Simulation summary

## barium fluorosilicate (BaSiF6) (Fm-3m, cubic), (110) surface plane, 6.0 Å film
PET-MAD-S 1.6 (machine-learned potential) results
surface energy σ: 0.48 J/m^2

## (100) Ag1 Au1 surface (Pmma, orthorhombic), 11.9 Å film
AM05 results
surface energy σ: 1.09 J/m^2